formula  space group  system  theory  remark  result
HfSiO4  I41/amd  Al on Si's site next to Ti on Hf's site, charge 0, spin 1/2, about Cs symmetry, nucleus: Ti with 8 O at 1.93 to 2.31 Å, part of the defect, 2.12 Å from the atom with the most spin  DFT-HSE06  transition-metal guests' couplings missed their lab check  A_iso(⁴⁷Ti) 2.90 MHz; dipolar hyperfine constant T for ⁴⁷Ti (A∥ = a_iso + 2T) -0.10 MHz
wurtzite AlN  P63mc  Si on Al's site next to Ti on Al's site, charge -1, spin 3/2, about C1 symmetry, nucleus: Ti with 4 N at 2.07 to 2.24 Å, part of the defect and with the most spin  PBEsol on HSE06 geometries  transition-metal guests' couplings missed their lab check; much of the isotropic part may be the PAW potential's error; the orbital term is left out, and may be large  A_iso(⁴⁷Ti) 6.38 MHz
beta-silicon nitride  -  Ti–Al defect pair (Ti_{Si}–Al_{Si}), charge 0, spin 1/2, about C1 symmetry, nucleus: Ti with 4 N at 1.83 to 1.89 Å, part of the defect, 4.48 Å from the atom with the most spin  DFT-HSE06  transition-metal guests' couplings missed their lab check  A_iso(⁴⁷Ti) 0.06 MHz; dipolar hyperfine constant T for ⁴⁷Ti (A∥ = a_iso + 2T) -0.04 MHz
4H-silicon carbide  #186  C–Ti defect pair (C_{i}–Ti_{Si}), 4H polytype, charge +1, spin 1/2, on the quasi-cubic site of Si, about Cs symmetry, nucleus: Ti with 6 C at 1.98 to 2.59 Å, part of the defect, 2.31 Å from the atom with the most spin  DFT-HSE06  transition-metal guests' couplings missed their lab check; this charge is never the stable one; much of the isotropic part may be the PAW potential's error; the orbital term is left out, and may be large  A_iso(⁴⁷Ti) 16.4 MHz
anatase TiO2  I41/amd  Ni on Ti's site, charge -2, spin 1, about D2d symmetry, nucleus: Ti with 6 O at 1.86 to 2.03 Å, 2.99 Å from the atom with the most spin, mean of 4 alike  PBEsol on HSE06 geometries  hardly checked against measurements for such a metal  A_iso(⁴⁷Ti) 0.45 MHz; dipolar hyperfine constant T for ⁴⁷Ti (A∥ = a_iso + 2T) -0.19 MHz
tetragonal strontium titanate  -  W replacing Ti, charge +1, spin 1/2, about C1 symmetry, nucleus: Ti with 6 O at 1.88 to 2.03 Å, 3.95 Å from the atom with the most spin  DFT-HSE06  hardly checked against measurements for such a metal; much of the isotropic part may be the PAW potential's error; some of the distortion may be the host's own; the orbital term is left out, and may be large  A_iso(⁴⁷Ti) 3.26 MHz
monoclinic hafnium oxide  -  Ti–C defect pair (Ti_{Hf}–C_{O}), charge +1, spin 1/2, on the O site with 3 Hf at a mean 2.08 Å, about C1 symmetry, nucleus: Ti with 1 C at 1.96 Å and 6 O at 1.99 to 2.23 Å, part of the defect, 1.96 Å from the atom with the most spin  r2SCAN on HSE06 geometries  transition-metal guests' couplings missed their lab check; this charge is never the stable one; much of the isotropic part may be the PAW potential's error; the orbital term is left out, and may be large; in a test radical the isotropic part was over 25% off the all-electron value  A_iso(⁴⁷Ti) 0.95 MHz